Simulation summary

Within r2SCAN (on a learned potential's structures, which DFT didn't relax again where its forces were small, with any size correction from that potential's own relaxations), Ca2P2Se6 [P21/c] is found to have a calcium vacancy migration energy for three-dimensional diffusion of 1.67 eV.

CaSnS3 [R-3, No. 148] (ion: Ca, by: vacancy, directions: 3) was studied in PBEsol (on a learned potential's structures, which DFT didn't relax again where its forces were small, with any size correction from that potential's own relaxations), where its calcium vacancy migration energy for three-dimensional diffusion equals 1.53 eV.

Within r2SCAN (on a learned potential's structures, which DFT didn't relax again where its forces were small, with any size correction from that potential's own relaxations), Ca2P2S6 [P2_1/c, No. 14] is found to have a calcium vacancy migration energy for three-dimensional diffusion of 1.69 eV.